Calculated properties

Q: What does r2SCAN+rVV10 give for amorphous Ge30As26Te39Se5 (remark: a learned potential made the glass)?
A: The density is 5.238 g/cm³, the Young's modulus is 26.3 GPa, the mean coordination is 2.86, the mean bond length is 2.593 Å and the formation energy is 0.0612 eV/atom.

Q: What does r²SCAN give for amorphous 66.7MgO–21.2Al2O3–12.1TiO2 (mol%) (remark: a learned potential made the glass)?
A: The formation energy is -2.969 eV/atom.

Task: estimate the r2SCAN+rVV10 result for amorphous 45ZrO2–30TiO2–20PbO–5HfO2 (mol%) (remark: a learned potential made the glass).
Answer: density 5.914 g/cm³, Young's modulus 103 GPa, mean coordination of the cations 5.97, mean bond length 2.155 Å and formation energy -3.22 eV/atom

Task: estimate the r2SCAN+rVV10 result for amorphous C66H34 (ρ = 1.743 g/cm³) (remark: a learned potential made the glass).
Answer: Young's modulus 107 GPa, mean coordination 3.20, mean bond length 1.436 Å, formation energy 0.191 eV/atom and pressure 2.2 GPa